DFT results

Formula & Space group & System & Theory & Volume in PBEsol [Å³ per atom] & Formation energy in PBEsol [eV per atom] \\
\hline
CuBeGaSe3 & Cm & compare: mixture & PBEsol & 19.82 & -0.546 \\